Computed values

SG4 predicts that As on the Te site (As_Te) (site 1 of 2) in Hf2Se3Te (space group P3m1, trigonal) (1 out of 8) (remark: doubtful: it includes the strain energy of another functional's geometry) has a substitution energy E_sub of 0.92 eV.